Calculated properties

- Mg3Pd2CuIn3 (P-62m): r2SCAN meta-GGA reflectance at 450 nm 63 %, reflectance at 550 nm 60 %, reflectance at 633 nm 71 %, reflectance at 650 nm 74 %
- TaWIr2 (Pmmm): r2SCAN meta-GGA Ta 5d partial density of states at the Fermi level per eV per Ta atom 0.63, W 5d partial density of states at the Fermi level per eV per W atom 0.80, Ir 5d partial density of states at the Fermi level per eV per Ir atom 0.35